Computed values

Compound & Space group & Case & Method & Volume [Å³ per atom] \\
\hline
orthorhombic Pt8La2P & Amm2 & ε_[100] = +0.8%, uniaxial & PET-OMAD-S (machine-learned potential) & 18.4 \\